Calculations on a freestanding sheet of MoTe2 (-1.6% in-plane uniaxial strain perpendicular to the shortest lattice vector) with DFT (LDA) yield a lowest optical phonon at the zone centre (negative if imaginary) of 120.0 cm⁻¹.
Calculations on wurtzite CuCl in P63mc (-2% uniaxial strain along [1-100]) with DFT-PBE yield a lowest optical phonon at the zone centre (negative if imaginary) of 35.11 cm⁻¹.
Calculations on zinc-blende SiGe in F-43m (+1.12% shear strain between [110] and [001]) with AM05 yield a lowest optical phonon at the zone centre (negative if imaginary) of 410.1 cm⁻¹.
With MACE-MPA-0 (machine-learned potential), we obtain for ScCd2SbO6 in Fm-3m a lowest optical phonon at the zone centre (negative if imaginary) of -270.9 cm⁻¹.
Calculations on Pb2ZnS2Se in Cm, No. 8 with PET-OMat-S (machine-learned potential) (remark: doubtful: the cell's symmetry or starting geometry may have kept it from a lower structure) yield a lowest optical phonon at the zone centre (negative if imaginary) of 22.02 cm⁻¹.
Calculations on orthorhombic InS in Pnnm with WC yield a lowest optical phonon at the zone centre (negative if imaginary) of 37.64 cm⁻¹.
With PET-OMat-S (machine-learned potential), we obtain for YPt2Ga2 in I4/mmm a lowest optical phonon at the zone centre (negative if imaginary) of 80.11 cm⁻¹.
With DFT-PBEsol, we obtain for NaBiTi2O6 in P4/mmm, No. 123 a lowest optical phonon at the zone centre (negative if imaginary) of -164.4 cm⁻¹.